Calculated properties

With scalar-relativistic Hartree-Fock, we obtain for the isolated neutral Hf–Tl diatomic system (lowest-energy electronic solution found, head-on encounter, energy as E_CM) (remark: not checked against measurements; lacks spin-orbit coupling, which matters here) a minimum interatomic separation R_min in a collision at 1 eV of 2.411 Å, a minimum interatomic separation R_min in a collision at 3 eV of 2.196 Å, a minimum interatomic separation R_min in a collision at 10 eV of 1.902 Å, a minimum interatomic separation R_min in a collision at 30 eV of 1.598 Å and a minimum interatomic separation R_min in a collision at 100 eV of 1.279 Å.
With scalar-relativistic CCSD(T), we obtain for the isolated neutral Fe–Zr diatomic system (lowest-energy electronic solution found, head-on encounter, energy as E_CM) (remark: not checked against measurements; less sure, as one determinant describes the pair poorly) a minimum interatomic separation R_min in a collision at 1 eV of 1.537 Å and a minimum interatomic separation R_min in a collision at 30 eV of 1.200 Å.
Calculations on the isolated neutral Re–Os diatomic system (lowest-energy electronic solution found, head-on encounter, energy as E_CM) with scalar-relativistic ωB97M-V (remark: not checked against measurements) yield a minimum interatomic separation R_min in a collision at 300 eV of 0.990 Å, a minimum interatomic separation R_min in a collision at 1000 eV of 0.765 Å and a minimum interatomic separation R_min in a collision at 3000 eV of 0.582 Å.
With scalar-relativistic Hartree-Fock, we obtain for the isolated neutral Os–Hg diatomic system (lowest-energy electronic solution found, head-on encounter, energy as E_CM) (remark: not checked against measurements; lacks spin-orbit coupling, which matters here) a minimum interatomic separation R_min in a collision at 1 eV of 2.573 Å, a minimum interatomic separation R_min in a collision at 3 eV of 2.207 Å, a minimum interatomic separation R_min in a collision at 10 eV of 1.896 Å, a minimum interatomic separation R_min in a collision at 30 eV of 1.607 Å and a minimum interatomic separation R_min in a collision at 100 eV of 1.286 Å.
Calculations on the isolated neutral Ru–Bi diatomic system (lowest-energy electronic solution found, head-on encounter, energy as E_CM) with scalar-relativistic CCSD(T) (remark: not checked against measurements) yield a minimum interatomic separation R_min in a collision at 300 eV of 1.010 Å.